Simulation summary

## amorphous InGaO_x (In/Ga = 2/1), O atom (bonded to 2 In and 2 Ga at 1.85 to 2.23 Å), undefected host, quenched structure no. 8
LAK on r2SCAN geometries results
remark: such values missed their lab check; a learned potential made the glass
¹⁷O quadrupolar coupling constant C_Q: 2.60 MHz

## the reaction H2O* → OH* + H* on Ru(0001) precovered with 6.9 CH3 per nm², 1.02 nm² cell
harmonic transition-state theory on r2SCAN+rVV10//rev-vdW-DF2 results
remark: the same calculation in rev-vdW-DF2 missed its lab check on clean surfaces' barriers
decadic logarithm of the forward rate coefficient in s⁻¹ at 200 °C: 7.9
decadic logarithm of the forward rate coefficient in s⁻¹ at 300 °C: 8.7
decadic logarithm of the forward rate coefficient in s⁻¹ at 400 °C: 9.3
log₁₀(k_−1/s⁻¹), reverse step, per site with θ = 1 for each reacting adsorbate, T = 300 °C: 6.6

## dissociation of Ta(NH2)I4* into Ta(NH2)I3* and I* on N-terminated ε-TaN(10-11)
harmonic transition-state theory on rev-vdW-DF2 results
remark: this method missed its lab check on barriers
decadic logarithm of the forward rate coefficient in s⁻¹ at 200 °C: 11.7
decadic logarithm of the forward rate coefficient in s⁻¹ at 300 °C: 11.8
decadic logarithm of the forward rate coefficient in s⁻¹ at 400 °C: 11.9
log₁₀(k_−1/s⁻¹), reverse step, per site with θ = 1 for each reacting adsorbate, T = 300 °C: 0.5

## bare Cu(111), surface Cu atom (bonded to 9 Cu, and to Zr of the adsorbate; 0.1 Å above the adsorbate-free surface's top heavy atom) beside intact adsorbed Zr(NMe2)4, coverage 0.67 per nm²
RPBE ΔSCF on r2SCAN+rVV10 geometries results
remark: its lab check passed, but had no case like this
Cu 2p3/2 BE (vs. E_F, one-point calibration to experiment): 932.63 eV
Cu 2p3/2 binding energy shift relative to the substrate peak: -0.18 eV

## 4H-SiC (P63mc), P on Si's site next to Sc on Si's site, 4H polytype, charge +1, spin 1/2, on the quasi-cubic site of Si and the quasi-cubic site of Si, about C1 symmetry, nucleus: C with 3 Si at 1.86 to 1.88 Å and 1 Sc at 2.15 Å, with the most spin
DD-PBE0 on HSE06 geometries results
¹³C isotropic hyperfine parameter a_iso: 46.3 MHz
anisotropic ¹³C HFC A_aniso (A∥ = A_iso + 2A_aniso): 45.6 MHz
integrated spin magnetization in the atom's Voronoi volume: 0.472 electrons

## amorphous GaZnO_x (Ga/Zn = 2/1), Ga atom (bonded to 4 O at 1.79 to 1.87 Å), undefected host, quenched structure no. 5
r2SCAN with semicore states results
remark: such values missed their lab check; a learned potential made the glass
⁷¹Ga quadrupole coupling C_Q (eQV_zz/h): -22.2 MHz

## N on O's site near the interface of amorphous HfO2 on amorphous InGa3Zn2O8, 2.3 Å into the amorphous InGa3Zn2O8 from interface 1, at a site bonded to 2 Ga + 1 In
HSE06 results
remark: one site in one model; a metastable level; the glass itself may hold the carrier; includes a wider rearrangement of the stack; not converged with the cell's size; this method missed its lab check
E_t − E_v (+2/+1), a-HfO2: 1.58 eV
CTL (+2/+1) depth below the a-HfO2 CBM: 3.98 eV

## hafnon (HfSiO4), substitutional Bi on the Hf site, M_tot = 0 μ_B at q = +1, M_tot = 1 μ_B at q = 0
HSE06 results
offset ΔQ of the potential energy curve minima for charge states +1 and 0: 1.49 amu^½ Å
maximum atomic displacement between charge states +1 and 0: 0.09 Å

## OH-terminated amorphous SiO2 (4.1 OH nm⁻²), etch step (*O)3SiF + CF4(g) → (*O)2SiF2 + *OCF3 (CF4 breaking the Si-O back bond), at the silicon atom that originally has one 1.58 Å Si-F bond and 1.60, 1.61 and 1.63 Å Si-O bonds, losing the 1.63 Å bond, 1.45 nm² per cell
r2SCAN+rVV10 results
remark: one patch of a glass that a learned potential made; one site of one small amorphous model; the reference surface relaxed to a lower form; the surface is metastable, as it has a lower form; charges from the smooth valence density
total Bader charge Q of the gas-derived atoms in the TS structure: 0.01 e
total QTAIM charge of the gas-derived atoms with the reaction products adsorbed: -0.29 e

## amorphous indium gallium zinc oxide with an atomic ratio of In:Ga:Zn = 2:3:1, In atom (with a share of the trapped electrons; neighbours O at 2.12, 2.15, 2.23 and 2.42 Å; nearest metal In at 2.95 Å; 1.82 Å from the defect) at an O vacancy with one H 3.4 Å away (charge -1; as H on metal; the missing O was bonded to 2 In, 1 Ga and 1 Zn; the metals nearest to the vacant site are In at 1.5 Å, In at 1.8 Å, In at 2.6 Å, In at 2.8 Å and Ga at 3.4 Å)
LAK ΔSCF on r2SCAN geometries results
remark: not checked against measurements; a learned potential made the glass; metals trap two of the electrons, and in HSE06 such forms are almost never as stable as charge +1; without the cell's charged background, about 0.2 eV higher per unit of positive charge
In 3d XPS binding energy shift vs. the mean over In atoms in the defect-free film: 0.22 eV

## ZnO, complex formed by substitutional Ag on the Zn site and substitutional N on the O site, -1 charge state, S = 1/2, near-C3v symmetry
HSE06 results
spin population summed over all Ag atoms: 0.24 electrons
spin population summed over all N atoms: 0.58 electrons
spin population summed over all O atoms: 0.14 electrons
spin population summed over all Zn atoms: 0.04 electrons

## bare TiN(100), Si atom (bonded to 4 Br, and to N of the surface) of intact adsorbed SiBr4, coverage 0.86 per nm²
r2SCAN on r2SCAN+rVV10 geometries results
remark: partly dissociated, with a bond stretched by over 18%; at best metastable, as a reacted form is lower
Bader charge on Si in the ground state: 1.39 e
Bader atomic charge q(Si) in the core-hole final state, hole charge counted: 1.08 e
ΔN_Bader of the adsorbate (core-hole state minus ground state, overestimates charge transfer): 0.97

## anatase TiO2:La,Cl (1 La replacing Ti, 1 Cl replacing O, 16-formula-unit cell), relaxed to zero stress, lowest-energy configuration sampled, SG P1, axes as in ideal anatase, a ≤ b
PBEsol on r2SCAN+rVV10 geometries results
remark: not checked against measurements
average Born effective charge of O along the a axis: -3.08 e
mean Born charge of oxygen in the b direction: -2.84 e
mean Z*_cc(O): -2.62 e
average Born effective charge of Cl along the a axis: -0.51 e
mean Born charge of chlorine in the b direction: -1.86 e
mean Z*_cc(Cl): -1.66 e

## elementary step Si3H8* → SiH3SiHSiH3* + H* on NiSi(111) (Ni/Si termination, PF3 precoverage 2.6 nm⁻²), surface cell area 1.16 nm²
harmonic transition-state theory on optB88-vdW//rev-vdW-DF2 results
remark: the same calculation in rev-vdW-DF2 missed its lab check on clean surfaces' barriers
log₁₀(k_−1/s⁻¹), reverse step, per site with θ = 1 for each reacting adsorbate, T = 300 °C: -0.3

## the reaction Co(CO)2(NO)* → Co(CO)2* + NO* on Al/Co-terminated CoAl(110)
harmonic transition-state theory on optB88-vdW//rev-vdW-DF2 results
remark: the same calculation in rev-vdW-DF2 missed its lab check on barriers; a ligand is bound by another atom than usual
log₁₀(k_−1/s⁻¹), reverse step, per site with θ = 1 for each reacting adsorbate, T = 300 °C: 4.8

## adlayer of MeCp on Al-terminated D023-ZrAl3(110), surface cell area 1.47 nm²
rev-vdW-DF2 results
remark: not checked against measurements; lies above a mixture of thinner and denser layers in rev-vdW-DF2
average formation energy per adsorbate with respect to CH4 and H2 gases, 3.4 adsorbates/nm²: 5.68 eV

## MgO (Fm-3m), vanadium (V, which isn't a vacancy) on Mg's site, charge 0, spin 3/2, about Oh symmetry, nucleus: O with 5 Mg at 2.08 to 2.11 Å and 1 V at 2.14 Å, 2.14 Å from the atom with the most spin, mean of 6 alike
r2SCAN on HSE06 geometries results
remark: in a test radical the isotropic part was over 25% off the all-electron value
isotropic hyperfine interaction with the oxygen-17 nucleus: -0.97 MHz
anisotropic ¹⁷O hyperfine coupling constant b (A∥ = a + 2b): 0.91 MHz

## Ge4SeS3 (P-1), Cr on Ge's site, an ordered alloy, on the 2i site with 2 S + 1 Se neighbours at a mean 2.48 Å
r2SCAN+rVV10 with HSE06 band edges results
remark: less sure for a partly filled d or f shell; this method missed its lab check
(+/0) thermodynamic transition level above the valence band edge: 0.30 eV
(+/0) thermodynamic transition level below the conduction band edge: 1.32 eV
(0/-) thermodynamic transition level above the valence band edge: 1.25 eV
(0/-) thermodynamic transition level below the conduction band edge: 0.37 eV

## corundum (Al2O3), complex formed by substitutional Ca on the Al site and substitutional F on the O site, lowest-energy structure taken separately for each charge
HSE06 results
remark: not checked against measurements
(0/-2) charge transition level above the VBM at -1.5% hydrostatic volume change: 7.731 eV
(0/-2) charge transition level above the VBM at +1.5% hydrostatic volume change: 7.602 eV
(0/-2) charge transition level above the VBM at -2% biaxial strain in the (001) plane: 7.764 eV
(0/-2) charge transition level above the VBM at +2% biaxial strain in the (001) plane: 7.273 eV
CTL (0/-2) from the valence band edge at -1% strain, [100] uniaxial loading, most favourable orientation: 7.689 eV
CTL (0/-2) from the valence band edge at +1% strain, [100] uniaxial loading, most favourable orientation: 7.598 eV

## amorphous indium gallium zinc oxide with an atomic ratio of In:Ga:Zn = 3:1:1, In atom (bonded to 5 O; to 6 O without the defect; 2.25 Å from the defect) at an O vacancy (charge +2; the missing O was bonded to 2 In and 1 Ga; nearest metals Ga at 2.1 Å, In at 2.2 Å, In at 2.3 Å, In at 3.2 Å and Zn at 3.3 Å)
LAK on r2SCAN geometries results
remark: such values missed their lab check, which had only other elements; a learned potential made the glass; includes a lasting rearrangement of the glass
¹¹⁵In quadrupolar coupling constant C_Q: -184 MHz

## reaction AlH3(N(CH3)3)* → AlH3* + N(CH3)3* on Al-terminated Al3Ti(110) precovered with 6.4 I per nm², surface cell area 1.4 nm²
harmonic transition-state theory on r2SCAN+rVV10//rev-vdW-DF2 results
remark: the same calculation in rev-vdW-DF2 missed its lab check on clean surfaces' barriers; an adsorbed state may be short-lived; the layer has a lower arrangement that the search missed; only an estimate, as no saddle converged; may be too fast, as any rise to the separated fragments isn't counted
decadic logarithm of the forward rate coefficient in s⁻¹ at 200 °C: 3.9
decadic logarithm of the forward rate coefficient in s⁻¹ at 300 °C: 5.8
decadic logarithm of the forward rate coefficient in s⁻¹ at 400 °C: 7.1

## BF3 adsorbed on bare β-Si3N4(0001), coverage 0.67 per nm², intact
HSE06-D3//r2SCAN+rVV10 results
remark: not checked against measurements; the surface is metastable, as it has a lower form; at best metastable, as a reacted form is lower in r2SCAN+rVV10
E_ads (negative for stable adsorption): -0.38 eV

## amorphous InZnO_x (In/Zn = 1/5), O atom (bonded to 4 Zn; 3.67 Å from the defect) at an O vacancy holding one H (charge +1; as H on metal; the missing O was bonded to 1 In and 3 Zn; nearest metals In at 2.0 Å, Zn at 2.1 Å, Zn at 2.3 Å, Zn at 3.1 Å and Zn at 3.2 Å)
r2SCAN results
remark: not checked against measurements; a learned potential made the glass; without the cell's charged background, about 0.2 eV higher per unit of positive charge; with the core hole its sign may differ
initial-state ΔBE(O 1s) vs. the O mean in the defect-free film: -0.29 eV
initial-state O 1s core-level binding energy shift relative to the same atom in the defect-free structure: 0.04 eV

## reaction NiCp(NO)* → Ni(NO)* + (Cp)* on Si-terminated NiSi2(111) precovered with 7.8 Cl per nm², surface cell area 1.15 nm²
harmonic transition-state theory on optB88-vdW//rev-vdW-DF2 results
remark: the same calculation in rev-vdW-DF2 missed its lab check on clean surfaces' barriers; an adsorbed state may be short-lived; the surface itself rearranges; the layer rearranges into a higher form than its reference, and a lower one may exist; only an estimate, as no saddle converged; may be too fast, as any rise to the separated fragments isn't counted
decadic logarithm of the forward rate coefficient in s⁻¹ at 200 °C: 0.8
decadic logarithm of the forward rate coefficient in s⁻¹ at 300 °C: 2.4
decadic logarithm of the forward rate coefficient in s⁻¹ at 400 °C: 3.5

## Ag (Fm-3m), substitutional Sb atom
r2SCAN results
QTAIM atomic charge q(Sb): 0.05 e
atomic magnetic moment of antimony: 0 μB
V_rel: 7.9 Å^3
shortest antimony-silver distance: 2.96 Å

## amorphous indium gallium zinc oxide with an atomic ratio of In:Ga:Zn = 1:1:2, O atom (bonded to 1 In and 2 Zn; 3.84 Å from the defect) at an O vacancy (charge 0; the missing O was bonded to 1 In and 2 Zn; nearest metals Zn at 1.9 Å, Zn at 2.0 Å, Ga at 2.7 Å, In at 2.7 Å and Zn at 3.5 Å)
LAK on r2SCAN geometries results
remark: such values missed their lab check; a learned potential made the glass
¹⁷O quadrupolar coupling constant C_Q: 4.42 MHz

## a (111) superlattice of perovskite BaTiO3 and BaSnO3, 2 and 2 cation planes in turn, stress-free, space group R-3m, pseudocubic axes a ≤ b ≤ c, single domain at 0 K and fixed strain
LDA results
remark: the same calculation in r2SCAN+rVV10 missed its lab check
average static permittivity ⟨ε_s⟩: 80.7
out-of-plane ε_s: 37.2
zero-frequency relative permittivity along a: 80.7
ε_b(0): 80.7
static permittivity parallel to the c axis: 80.7

## RuO2 (P42/mnm), P(i) diffusion, along the fastest axis, which lies in the (001) plane, P2 pressure of 1 bar, dilute-solution approximation, ignoring compound phases
PBEsol + harmonic transition-state theory on rescaled r2SCAN geometries and vibrations results
remark: not checked against measurements; run without spin, though r2SCAN would give the crystal moments; one saddle of the network is mostly a move of host atoms, with an assumed prefactor; a lower path may have been missed; beyond the dilute limit, so only a formal value
log10 permeability in atoms/(m·s) at 100 °C: 1.9
log10 permeability in atoms/(m·s) at 400 °C: 8.4
log10 permeability in atoms/(m·s) at 800 °C: 11.6

## H-Ge(111) surface with each top Ge atom singly terminated, etch step (*Ge)3GeH + F2(g) → (*Ge)2GeHF + *GeF (F2 breaking the Ge-Ge back bond), 1.25 nm² surface cell
rev-vdW-DF2//r2SCAN+rVV10 results
remark: not checked against measurements
reaction energy ΔE_r (product relative to isolated reactants): -5.09 eV

## Si diffusion along the Σ17 (530)[001] symmetric tilt grain boundary in bcc W
r2SCAN results
remark: this method missed its lab check
segregation energy relative to the most stable site in bulk W (negative = favourable): -1.31 eV

## H–Si(100)(2×1) with one Si–H bond per dimer atom, band of the bend of SiH bonded to three Si (6 modes per cell) at the reacting site after the step Si-H* + Hf(OMe)4 → Si-Hf(OMe)3* + MeOH, cell area 1.2 nm²
rev-vdW-DF2 results
remark: not checked against measurements; the product may have lower forms
surface-normal component of the infrared intensity per cell: 1.3 km/mol

## adsorbate-free monoclinic WO3(001), band of the antisymmetric Mo-O stretch of O bonded to Mo and W (mixed with the W-O stretch of O bonded to Mo and W; one mode per cell) at the reacting site after the step MoO2Cl2 → MoO2Cl* + Cl*, cell area 1.1 nm²
r2SCAN+rVV10 results
remark: the product may have lower forms
mean internuclear distance r of the bonds taking part in the stretch: 1.814 Å
longitudinal interatomic force constant (Cartesian IFC) of the bond: 26.3 eV/Å²